First-principles data

Task: estimate the ωB97M-V//ωB97X-D3(BJ) result for gaseous CoOI (name: iodooxocobalt) (remark: spin-contaminated).
Answer: iodine 5p content of the orbital vacated by vertical electron removal 96 % and rms radius of the hole orbital for vertical ionization 1.6 Å

Q: What does ωB97M-V//ωB97X-D3(BJ) give for gaseous SiFI (name: fluoroiodosilylene)?
A: The iodine 5p content of the orbital vacated by vertical electron removal is 50 %, the silicon 3s content of the orbital vacated by vertical electron removal is 23 %, the silicon 3p content of the orbital vacated by vertical electron removal is 19 %, the fluorine 2p content of the orbital vacated by vertical electron removal is 4 % and the rms radius of the hole orbital for vertical ionization is 2.0 Å.

Task: estimate the ωB97M-V//ωB97X-D3(BJ) result for gaseous BOI (name: iodooxoboron).
Answer: iodine 5p content of the orbital vacated by vertical electron removal 85 %, oxygen 2p content of the orbital vacated by vertical electron removal 14 % and rms radius of the hole orbital for vertical ionization 1.7 Å

Q: What does ωB97M-V//ωB97X-D3(BJ) give for gaseous CuI (name: copper monoiodide)?
A: The iodine 5p content of the orbital vacated by vertical electron removal is 92 %, the copper 3d content of the orbital vacated by vertical electron removal is 7 % and the rms radius of the hole orbital for vertical ionization is 1.6 Å.

Task: estimate the ωB97M-V//ωB97X-D3(BJ) result for gaseous MgI(OH) (name: hydroxoiodomagnesium).
Answer: iodine 5p content of the orbital vacated by vertical electron removal 98 % and rms radius of the hole orbital for vertical ionization 1.5 Å

Task: estimate the ωB97M-V//ωB97X-D3(BJ) result for gaseous LiI (name: lithium iodide).
Answer: iodine 5p content of the orbital vacated by vertical electron removal 99 % and rms radius of the hole orbital for vertical ionization 1.5 Å